Calculated properties

| crystal | space group | theory | calculated smallest valence-to-conduction band gap at the same k-point [eV] |
|---|---|---|---|
| BaCdO2 | R-3m | rMGGAC | 3.040 |
| CaSc2HfO6 | R-3 | PBEsol | 4.518 |